33R-SiC (space group R3m), (01-12) surface, ending in Si over C (out of SiC) and Si, from the bulk band edges; r2SCAN; conduction band minimum below the vacuum level 3.47 eV; vs lab value: SiC (4H, P63mc): electron affinity = 3.6 eV (300 K)
zinc-blende Si₀.₅Ge₀.₅, B_Si-B_Si pair, alloy in an ordered configuration; r2SCAN (remark: B_Si–B_Si(-2) can rearrange into a lower defect); ΔE relative to the closest pair (lowest found, q = -2, d = 5.55 Å) -0.16 eV
zinc-blende InP, migration of the Ca interstitial, +2 charge state; r2SCAN; migration energy E_m for 3D transport 1.35 eV
CaNiCoF₆(100) slab (space group P4₂nm), top layer 2 F, then F, from the bulk band edges; HSE06; ionisation energy 8.23 eV